First-principles data

When Mn$_{10}$PbSi (space group C2/m, No. 12) is calculated with GGA-PBEsol (remark: doubtful), the bulk modulus B is 201 GPa.
We ran PET-MAD-S 1.6+D3(BJ) (machine-learned potential) on AlGa$_{3}$TeSe$_{2}$S (space group Pm, No. 6) and found that its bulk modulus B is 32 GPa.
When Mg2CdZnTe4 (space group I-42m) is calculated with HSE, the bulk modulus B is 40 GPa.
When Pd$_{7}$Hg (space group Fm$\bar{3}$m, No. 225) is calculated with GGA-PBEsol, the bulk modulus B is 189 GPa.
When Mg3Mn2FePt6 (space group Cmmm) is calculated with GGA-PBEsol (remark: not the ground state; doubtful: it relaxed to a cell whose proportions differ from the given one's by over 8%), the bulk modulus B is 157 GPa.
We ran PET-OMAD-S (machine-learned potential) on Mg3Y (space group Pm-3m) and found that its bulk modulus B is 37 GPa.
When Zr$_{2}$ZnIn (space group I4/mmm, No. 139) is calculated with GGA-PBEsol, the bulk modulus B is 108 GPa.
We ran GGA-PBEsol on B$_{4}$N$_{2}$PAs (space group P3m1, No. 156) and found that its bulk modulus B is 203 GPa.
We ran GGA-PBEsol on RbAcS$_{2}$ (space group P6$_{3}$/mmc, No. 194) and found that its bulk modulus B is 36 GPa.
When Ni$_{2}$AgSb (space group Fm$\bar{3}$m, No. 225) is calculated with GGA-PBEsol, the bulk modulus B is 156 GPa.
When SrCa$_{2}$O$_{3}$ (space group P$\bar{3}$m1, No. 164) is calculated with GGA-PBEsol, the bulk modulus B is 107 GPa.
When Cr$_{2}$FeCo$_{3}$Ga$_{2}$C$_{2}$ (space group Fmmm, No. 69) is calculated with GGA-PBEsol, the bulk modulus B is 210 GPa.
When Zr$_{6}$InAl (space group Pm$\bar{3}$, No. 200) is calculated with SevenNet-l3i5 (machine-learned potential), the bulk modulus B is 86 GPa.
We ran GGA-PBEsol on ZrAgZnIn (space group P4mm, No. 99) and found that its bulk modulus B is 105 GPa.
We ran GGA-PBEsol on LiBaBO3 (space group C2/m) and found that its bulk modulus B is 74 GPa.
We ran PET-OMAD-S (machine-learned potential) on KAg$_{2}$Cu$_{3}$P$_{2}$ (space group R$\bar{3}$m, No. 166) and found that its bulk modulus B is 30 GPa.
We ran MACE-MPA-0 (machine-learned potential) on HgBe$_{3}$S$_{2}$Se$_{2}$ (space group Cmm2, No. 35) and found that its bulk modulus B is 71 GPa.
When La$_{3}$YC$_{8}$ (space group Immm, No. 71) is calculated with HSE, the bulk modulus B is 102 GPa.
When TaRu$_{2}$Cu (space group Fm$\bar{3}$m, No. 225) is calculated with PET-OMAD-S (machine-learned potential), the bulk modulus B is 240 GPa.
When MgPt$_{6}$Ga (space group P4/mmm, No. 123) is calculated with GGA-PBEsol, the bulk modulus B is 230 GPa.
When TiTaWMo (space group Pmmm, No. 47) is calculated with GGA-PBEsol, the bulk modulus B is 223 GPa.
When CaLuZn$_{4}$ (space group F$\bar{4}$3m, No. 216) is calculated with GGA-PBEsol, the bulk modulus B is 69 GPa.
When NbPd4 (space group I4/m) is calculated with GGA-PBEsol, the bulk modulus B is 218 GPa.
When Hg$_{4}$BeSe$_{4}$Te (space group Imm2, No. 44) is calculated with GGA-PBEsol, the bulk modulus B is 53 GPa.